DFT results

When S_{O} in rutile tin(IV) oxide (charge +1, spin 1/2, about C2v symmetry, nucleus: Sn with 6 O at 2.06 to 2.10 Å, 3.75 Å from the atom with the most spin, mean of 2 alike) is calculated with r2SCAN on HSE06 geometries (remark: this charge is never the stable one; the isotropic part lacks core polarization), the isotropic component of the tin-119 hyperfine tensor is 22.4 MHz and the A_dip(¹¹⁹Sn) (A∥ = A_iso + 2A_dip) is -0.29 MHz.